Calculated properties

compound, symmetry, system, theory, remark, result, measured
tetragonal barium lutetium oxide Ba3Lu2O6, I4/mmm, -, r2SCAN, -, highest zone-centre vibrational wavenumber excluding the longitudinal-optical (LO) shift 578 cm⁻¹; Raman shift of the strongest line from 120 to 400 cm⁻¹ 373 cm⁻¹; Raman efficiency of the most intense line between 120 and 400 cm⁻¹ 81.9 10⁻⁹ per cm and steradian; peak area of the strongest Raman mode in the 120–400 cm⁻¹ region normalized to the area of the entire spectrum 25 %; differential Raman cross-section per unit volume summed over all non-LO lines between 120 and 400 cm⁻¹ 132.3 10⁻⁹ per cm and steradian, -
Cu2InAlSe4, I-4, -, r2SCAN, -, volume per atom 23.0 Å³/atom, -
cubic niobium ruthenium boride Nb2Ru6B(3 3 1) surface, Fm-3m, -, r2SCAN+rVV10, -, work function 4.55 eV, -
cubic Al2Co3Si3O12, Ia-3d, -, "HSE06, on the structure from r2SCAN+U", -, optical permittivity ε_opt 3.39, -
tetragonal gadolinium vanadium oxide GdVO4, I4_1/amd, -, Boltzmann equation in r2SCAN+U, without scattering by spins, "ratio of maximum to minimum directional lattice thermal conductivity at 300 K from the Boltzmann transport equation with r2SCAN+U 1.24; smallest eigenvalue of the κ_lat tensor (r2SCAN+U, T = 300 K) 7.50 W/(m K); κ_l,avg (300 K, phonon BTE, r2SCAN+U) 8.08 W/(m K)", "thermal conductivity = 9.9 W/(m K) (zircon, single crystal, along a, 300 K, undoped)"
tetragonal bismuth gallium selenide BiGa2Se4, P4/nnc, -, r2SCAN+rVV10, -, calculated E_gap 2.33 eV, -
tetragonal sodium erbium fluoride NaErF4, I4_1/amd, -, r2SCAN, 4f moments left out, net spin moment 0.00 μB per atom, -
triclinic silver telluride AgTe5, P-1, -, r2SCAN+rVV10, -, B_0 41 GPa, -
orthorhombic barium zinc oxide Ba3ZnO4(0 0 1) surface, Pnma, -, r2SCAN+rVV10, -, surface formation energy 0.77 J/m2, -
tetragonal cadmium beryllium selenide CdBeSe2, I-42d, temperature: 300, "Boltzmann equation in PET-MAD, on a structure that the potential relaxed and DFT didn't", -, "wave-like tunneling fraction of κ_L at 300 K from the Boltzmann transport equation with a machine learning potential 1.57 %; four-phonon scattering rate normalized to the total rate for heat-carrying phonons at 300 K (BTE with MLP force constants) 9.6 %; phonon mean free path at 50% cumulative lattice thermal conductivity at 300 K (BTE, machine-learning potential) 171.7 nm; a-axis lattice thermal conductivity at 300 K (BTE, machine-learned potential) 8.11 W/(m K); κ_ph,b (300 K, MLIP + BTE) 8.11 W/(m K); lattice thermal conductivity along [001] at 300 K obtained by solving the BTE with MLIP force constants 6.63 W/(m K)", -
orthorhombic Ba-Mg-Zn compound BaMgZn2, Pnma, -, r2SCAN, -, shear modulus 15 GPa; elastic modulus 38 GPa, -
hexagonal mercury arsenide HgAs2, P6_3/mmc, -, "Boltzmann transport at a constant relaxation time (r2SCAN's bands fitted to HSE06's, with spin-orbit coupling)", -, hole complexity factor at 600 K and p = 10²¹ cm⁻³ 0.9, -